Computed values

PBEsol run on W3Mo2 (C2/m), +1.5% shear strain between [001] and [010] finished: average distance from each atom to its closest neighbor = 2.705 angstrom, minimum first-shell distance around Mo = 2.703 angstrom, maximum first-shell bond length around molybdenum = 2.742 angstrom
PBEsol run on KYSn₂O₆ (P4/mmm, no. 123), lattice parameters set to KYTi₂O₆ values finished: average distance from each atom to its closest neighbor = 2.071 angstrom, average Sn-site bond length (6 nearest neighbors) = 1.945 angstrom
r²SCAN run on PdAu₄Cu₃Sn₄ (C2/m, no. 12), -3.6% strain along the [001] axis, no transverse cell relaxation finished: average distance from each atom to its closest neighbor = 2.679 angstrom, minimum first-shell distance around Cu = 2.633 angstrom, maximum first-shell bond length around copper = 2.903 angstrom
PBEsol run on Ga₃PAs₂ (I4̄m2, no. 119), lattice parameters set to Al₃PAs₂ values finished: average distance from each atom to its closest neighbor = 2.420 angstrom, average Ga-site bond length (4 nearest neighbors) = 2.429 angstrom
PBE run on NbV3O8 (Cmmm), +4.5% shear strain between [001] and [100] finished: average distance from each atom to its closest neighbor = 1.942 angstrom, minimum first-shell distance around V = 1.902 angstrom, maximum first-shell bond length around vanadium = 2.030 angstrom
PBEsol run on Zr₂NbRu₃Si₃ (Amm2, no. 38), -3% strain along the [010] axis, no transverse cell relaxation finished: average distance from each atom to its closest neighbor = 2.510 angstrom, minimum first-shell distance around Zr = 2.704 angstrom, maximum first-shell bond length around zirconium = 3.030 angstrom
PBEsol run on WMo₂N₃ (P6̄m2, no. 187), -3% strain along the [0001] axis, no transverse cell relaxation finished: average distance from each atom to its closest neighbor = 2.130 angstrom, minimum first-shell distance around Mo = 2.124 angstrom, maximum first-shell bond length around molybdenum = 2.146 angstrom
PBEsol run on Cd3SeTe2 (P3m1), on the lattice of Hg3SeTe2 finished: average distance from each atom to its closest neighbor = 2.733 angstrom, average Cd-site bond length (4 nearest neighbors) = 2.768 angstrom
PBEsol run on In2GaAsSb2 (Pmn21), +2.4% uniaxial strain along [100], other dimensions held finished: average distance from each atom to its closest neighbor = 2.630 angstrom, minimum first-shell distance around As = 2.468 angstrom, maximum first-shell bond length around arsenic = 2.707 angstrom
PBE run on LaYAl2O6 (R32), +2% biaxial strain in the (0001) plane, other dimensions held finished: average distance from each atom to its closest neighbor = 2.031 angstrom, minimum first-shell distance around La = 2.429 angstrom, maximum first-shell bond length around lanthanum = 2.429 angstrom
r²SCAN run on Pd₃Au₃Sn₂ (Pmm2, no. 25), -2.4% equibiaxial strain in (001), other strain components zero finished: average distance from each atom to its closest neighbor = 2.802 angstrom, minimum first-shell distance around Pd = 2.776 angstrom, maximum first-shell bond length around palladium = 2.948 angstrom
PBE run on Cs₂SnBr₃I₃ (Fmm2, no. 42), +2.25% equibiaxial strain in (001), other strain components zero finished: average distance from each atom to its closest neighbor = 3.080 angstrom, minimum first-shell distance around I = 2.896 angstrom, maximum first-shell bond length around iodine = 2.903 angstrom
PBEsol run on CoAg (P6̄m2, no. 187), -3.6% strain along the [11̄00] axis, no transverse cell relaxation finished: average distance from each atom to its closest neighbor = 2.597 angstrom, minimum first-shell distance around Ag = 2.597 angstrom, maximum first-shell bond length around silver = 2.711 angstrom
PBE run on Al₂PSb (R3m, no. 160), [11̄00]–[112̄0] shear strain: +2.4% finished: average distance from each atom to its closest neighbor = 2.463 angstrom, minimum first-shell distance around P = 2.387 angstrom, maximum first-shell bond length around phosphorus = 2.504 angstrom
PBE run on scandium monoselenide (Fm3̄m, no. 225), lattice parameters set to ScS values finished: average distance from each atom to its closest neighbor = 2.611 angstrom, average Se-site bond length (6 nearest neighbors) = 2.611 angstrom
PBEsol run on hexagonal tungsten mononitride (P6̄m2, no. 187), -1.5% equibiaxial strain in (112̄0), other strain components zero finished: average distance from each atom to its closest neighbor = 2.156 angstrom, minimum first-shell distance around W = 2.156 angstrom, maximum first-shell bond length around tungsten = 2.164 angstrom
PBE run on Ba₃Ti₂SnO₉ (Pmm2, no. 25), +1.6% strain along the [100] axis, no transverse cell relaxation finished: average distance from each atom to its closest neighbor = 2.142 angstrom, minimum first-shell distance around Sn = 2.071 angstrom, maximum first-shell bond length around tin = 2.122 angstrom
PBE+D3(BJ) run on WMo₂ReS₈ (P6̄m2, no. 187), +2.4% equibiaxial strain in (0001), other strain components zero finished: average distance from each atom to its closest neighbor = 2.411 angstrom, minimum first-shell distance around Mo = 2.417 angstrom, maximum first-shell bond length around molybdenum = 2.417 angstrom
PBEsol run on BaSrHf₂O₆ (P4/mmm, no. 123), +2% equibiaxial strain in (100), other strain components zero finished: average distance from each atom to its closest neighbor = 2.250 angstrom, minimum first-shell distance around Hf = 2.063 angstrom, maximum first-shell bond length around hafnium = 2.135 angstrom
PBE run on NbRu₃O₈ (Cmmm, no. 65), +2% equibiaxial strain in (100), other strain components zero finished: average distance from each atom to its closest neighbor = 1.986 angstrom, minimum first-shell distance around O = 1.910 angstrom, maximum first-shell bond length around oxygen = 2.079 angstrom
PBE run on Hf₈O₁₃ (R3̄, no. 148), +1.6% equibiaxial strain in (101̄0), other strain components zero finished: average distance from each atom to its closest neighbor = 2.108 angstrom, minimum first-shell distance around Hf = 2.014 angstrom, maximum first-shell bond length around hafnium = 2.250 angstrom
PBEsol run on stishovite (SiO2) (P42/mnm), +0.75% shear strain between [110] and [001] finished: average distance from each atom to its closest neighbor = 1.765 angstrom, minimum first-shell distance around Si = 1.763 angstrom, maximum first-shell bond length around silicon = 1.814 angstrom
PBE run on SnHf3O8 (C2/m), on the lattice of SnGe3O8 finished: average distance from each atom to its closest neighbor = 1.993 angstrom, average Hf-site bond length (6 nearest neighbors) = 2.002 angstrom
PBE run on Ge₃Si₃N₈ (Imm2, no. 44), [001]–[010] shear strain: +1.5% finished: average distance from each atom to its closest neighbor = 1.870 angstrom, minimum first-shell distance around N = 1.804 angstrom, maximum first-shell bond length around nitrogen = 2.018 angstrom
PBEsol run on InAlGa₂As₂Bi₂ (Pm, no. 6), lattice parameters set to InAlGa₂As₂Sb₂ values finished: average distance from each atom to its closest neighbor = 2.515 angstrom, average Bi-site bond length (4 nearest neighbors) = 2.717 angstrom
PBE run on Fe₅CoB₆ (Amm2, no. 38), +3.6% equibiaxial strain in (100), other strain components zero finished: average distance from each atom to its closest neighbor = 1.995 angstrom, minimum first-shell distance around Fe = 2.168 angstrom, maximum first-shell bond length around iron = 2.235 angstrom
r²SCAN run on Nb₄CN₃ (Cmmm, no. 65), [001]–[010] shear strain: +1.12% finished: average distance from each atom to its closest neighbor = 2.181 angstrom, minimum first-shell distance around Nb = 2.138 angstrom, maximum first-shell bond length around niobium = 2.297 angstrom
PBEsol run on Ga₃Al₃P₂As₄ (P3m1, no. 156), [11̄00]–[0001] shear strain: +2.25% finished: average distance from each atom to its closest neighbor = 2.404 angstrom, minimum first-shell distance around Ga = 2.369 angstrom, maximum first-shell bond length around gallium = 2.454 angstrom
PBEsol run on SnSi₆Ge₇ (R3, no. 146), +1.6% equibiaxial strain in (0001), other strain components zero finished: average distance from each atom to its closest neighbor = 2.437 angstrom, minimum first-shell distance around Ge = 2.419 angstrom, maximum first-shell bond length around germanium = 2.634 angstrom
PBE run on Ba₂ZrTiO₆ (P4/mmm, no. 123), +3% equibiaxial strain in (110), other strain components zero finished: average distance from each atom to its closest neighbor = 2.242 angstrom, minimum first-shell distance around Ba = 2.954 angstrom, maximum first-shell bond length around barium = 3.011 angstrom
r²SCAN run on Hf₄TiSe₁₀, two-dimensional (2D) nanosheet, both in-plane lattice constants changed by +2% finished: average distance from each atom to its closest neighbor = 2.650 angstrom, geometric thickness (center to center of the outermost atoms) = 3.083 angstrom, minimum first-shell distance around Hf = 2.658 angstrom, maximum first-shell bond length around hafnium = 2.696 angstrom
PBEsol run on tantalum(IV) carbide (P6̄m2, no. 187), lattice parameters set to TaN values finished: average distance from each atom to its closest neighbor = 2.218 angstrom, average C-site bond length (6 nearest neighbors) = 2.218 angstrom